| crystal | space group | system | theory | remark | result |
|---|---|---|---|---|---|
| CuIn7Se10 | P1 | temperature: 300 | DFT-r2SCAN | - | max. principal κL (300 K, BTE, r2SCAN) 1.77 W m-1 K-1; Tr(κL)/3 of the isotopically pure material at 300 K (BTE, r2SCAN functional) 1.48 W m-1 K-1; 4ph scattering rate Γ_4ph normalised by the total rate for heat-carrying modes at 300 K (BTE with r2SCAN force constants) 14.0 %; phonon MFP at 50% of cumulative κL at 300 K from the Boltzmann transport equation with r2SCAN 85.6 nm; lattice contribution to the thermal conductivity along a at 300 K (Boltzmann transport, r2SCAN functional) 1.65 W m-1 K-1; b-axis lattice thermal conductivity at 300 K from the Boltzmann transport equation with r2SCAN 1.29 W m-1 K-1 |
| As₄B₂GeO₁₁ | #5 | - | DFT-HSE06 | - | calculated band gap Eg 4.90 eV |
| InGeSiP | R3m | - | r²SCAN+rVV10 | - | average volume per atom 23.1 A^3/atom |
| Mg₃O₄V | #221 | temperature: 300, mass of: V, mass: 24.3 | Boltzmann equation in r²SCAN+U, with V's mass set to 24.3 | without scattering by spins | orientation-averaged phonon thermal conductivity at 300 K from the Boltzmann transport equation using r²SCAN+U and a modified mass for one element 45.66 W m-1 K-1; phonon thermal conductivity κph in the best heat-conducting direction at 300 K with the mass of one atomic species altered (Boltzmann transport, r2SCAN with a Hubbard U correction) 45.66 W m-1 K-1; lattice thermal conductivity along the least conductive direction at 300 K (BTE, r2SCAN+U, atomic mass of one element modified) 45.66 W m-1 K-1; lattice thermal conductivity anisotropy ratio κ_max/κ_min at 300 K (BTE, r2SCAN+U, one element's mass changed) 1.00; average κL without isotope scattering at 300 K (r2SCAN+U BTE, one element's mass changed) 49.50 W m-1 K-1; a-axis lattice thermal conductivity at 300 K (BTE, r2SCAN+U, atomic mass of one element modified) 45.66 W m-1 K-1 |
| VCu5AgBe3 | P4mm | - | DFT-r2SCAN | - | maximum on-site magnetic moment 1.04 μ_B; Js 0.00 T; absolute DOS spin polarization at EF 0.00 %; energy gain of the FM state over the most stable alternative spin configuration -28 meV per magnetic atom |
| Cu₃In₉Se₁₄ | #1 | temperature: 300 | Boltzmann equation in r²SCAN | - | r²SCAN-calculated mean κph at 300 K 0.76 W m-1 K-1; lowest directional κL at 300 K (r2SCAN, phonon BTE) 0.74 W m-1 K-1; lattice thermal conductivity anisotropy ratio κ_max/κ_min at 300 K (BTE, r2SCAN) 1.06; ⟨Γ/ω⟩ (phonon BTE, r2SCAN, 300 K) 3.42 %; fractional contribution of intermode tunnelling to κph at T = 300 K from the phonon Boltzmann equation in r2SCAN 19.92 % |
| AlGa₂LiMg₆Te₉ | #21 | - | r²SCAN+rVV10 | - | G-modulus 11 GPa; Young modulus 30 GPa |
| GeBrCl | R3m | - | DFT-r2SCAN | - | electronic contribution to the dielectric constant from r2SCAN 4.75 |
| As₄CdHgMg₂Zn₂ | #110 | temperature: 300 | Boltzmann equation in r²SCAN | - | mean κ_lat at T = 300 K obtained by solving the phonon Boltzmann equation with r2SCAN force constants 0.47 W m-1 K-1; lowest directional κL at 300 K (r2SCAN, phonon BTE) 0.41 W m-1 K-1; lattice thermal conductivity anisotropy ratio κ_max/κ_min at 300 K (BTE, r2SCAN) 1.24; mode-averaged phonon linewidth normalized by frequency at 300 K with the r2SCAN meta-GGA 5.3 %; r2SCAN coherence fraction κC/(κP + κC) at 300 K 56 % |
| Hf₂Nb₉Tc | #25 | - | DFT-r2SCAN | - | ρ(300 K) for 8 nm × 8 nm wire from r2SCAN 37.4 micro-ohm cm |
| CaCo₂N₂Sr | #47 | temperature: 300 | DFT-r2SCAN | without scattering by spins | max. principal κL (300 K, BTE, r2SCAN) 67.33 W m-1 K-1; Tr(κL)/3 of the isotopically pure material at 300 K (BTE, r2SCAN functional) 30.37 W m-1 K-1; lattice contribution to the thermal conductivity along a at 300 K (Boltzmann transport, r2SCAN functional) 10.05 W m-1 K-1; b-axis lattice thermal conductivity at 300 K from the Boltzmann transport equation with r2SCAN 12.03 W m-1 K-1; c-axis phonon thermal conductivity κph at T = 300 K (Boltzmann transport equation, r²SCAN meta-GGA) 67.33 W m-1 K-1 |
| Ge₂MoV₅ | #38 | - | DFT-r2SCAN | - | calculated band gap Eg 0.00 eV |
| Cu₂NbO₁₁Ta₃ | #9 | temperature: 300 | Boltzmann equation in r²SCAN+U | - | κl,avg at T = 300 K from r²SCAN+U 1.42 W m-1 K-1; lowest directional κL at 300 K (r2SCAN+U, phonon BTE) 1.24 W m-1 K-1; lattice thermal conductivity anisotropy κ_max/κ_min at 300 K (r2SCAN+U, BTE) 1.31; mean relative phonon linewidth at 300 K (r2SCAN+U) 4.7 %; κC/(κP + κC) at T = 300 K (r2SCAN+U phonon BTE) 51.23 % |
| Hg₂Sn₁₇(2 1 1) surface | #227 | - | r²SCAN+rVV10 | - | specific surface energy 0.66 J m-2 |
| C₃Ce₃Mn(1 1 2) surface | #63 | - | DFT-r2SCAN | - | specific surface energy 1.24 J m-2 |
| C3F | R-3m | temperature: 300 | r²SCAN+rVV10 | - | Tr(κL)/3 of the isotopically pure material at 300 K (BTE, r2SCAN functional) 291.71 W m-1 K-1; 4ph scattering rate Γ_4ph normalised by the total rate for heat-carrying modes at 300 K (BTE with r2SCAN force constants) 10.8 %; phonon MFP at 50% of cumulative κL at 300 K from the Boltzmann transport equation with r2SCAN 167.1 nm |
| As₃Ge₄SeTa₄ | #99 | - | DFT-r2SCAN | - | average volume per atom 17.1 A^3/atom |
| Fe3Pt | P4/mmm | - | DFT-r2SCAN | - | crystallographic density Dx 11.52 g cm⁻³; signed distance to the hull of all other phases (positive above) 33 meV atom⁻¹; cohesive energy per atom 5.09 eV atom⁻¹; electronic density of states at the Fermi level N(EF) 0.55 per eV per atom |
| Ag₃HgO₄V | #1 | - | DFT-r2SCAN | - | incompressibility 85 GPa |
| ScMgB4 | Immm | - | DFT-r2SCAN | - | incompressibility 175 GPa |
| Cl₂₀FGeNb₉O₉ | #1 | - | r²SCAN+D4 | - | calculated direct band gap 0.64 eV |
| MoBO3 | C2/c | - | DFT-HSE06 | - | heat of formation -2.08 eV atom⁻¹ |
| La₂Pd₃Si₅(0 1 1) surface | #72 | - | DFT-r2SCAN | - | specific surface energy 1.33 J m-2 |
| In₃S₄ | #227 | - | r²SCAN+rVV10 | - | a-axis plasma frequency 3.64 eV; b-axis plasma frequency 3.64 eV; plasma frequency along the c axis 3.64 eV; free-carrier plasma frequency along the direction where it is highest 3.64 eV |